Simulation summary

According to PBEsol, ringwoodite (magnesium orthosilicate) ([001] axis strained by +2%, remaining dimensions unchanged) has an average nearest-neighbor distance of 1.791 Å, a minimum first-shell distance around O of 1.680 Å and a longest center-to-vertex distance in the O coordination polyhedron of 1.680 Å.

According to WC, BVGe2 (R3m) (remark: not the ground state) has a calculated bandgap of 0.00 eV.

At the PBEsol level, NaInS<sub>2</sub> (R-3m, rhombohedral) (biaxial ε<sub>∥</sub> = +2%, (0001) plane) shows a perpendicular strain ε<sub>⊥</sub> along the (0001) normal of -1.397 %.

At the PET-OMat-S+D3(BJ) (machine-learned potential) level, ZrSnS<sub>3</sub>Se (P3m1, trigonal) (-1.5% uniaxial deformation along [1-100]) shows a mean atomic volume of 22.6 A^3/atom.

At the PBEsol level, MgZn<sub>5</sub>Se<sub>3</sub>Te<sub>3</sub> (P3m1, trigonal) (+1.12% shear deformation between [11-20] and [0001]) shows a conduction-band effective mass of 0.12 m0.

According to HSE06, Na<sub>2</sub>O (sodium oxide) (Pn-3m, cubic) has a calculated bandgap of 1.75 eV.

According to HSE06@PBE, InAl4GaN6 (P3m1) (+3% biaxial strain in the (10-10) plane) has a calculated bandgap of 2.27 eV.

According to PBEsol, Ga<sub>2</sub>AlAsSb<sub>2</sub> (P3m1, trigonal) has a cell parameter a of 4.235 Å, a cell length c of 10.35 Å, a crystallographic density D<sub>x</sub> of 5.010 g cm⁻³, an average nearest-neighbor distance of 2.554 Å, a minimum first-shell distance around Sb of 2.613 Å and a longest center-to-vertex distance in the Sb coordination polyhedron of 2.648 Å.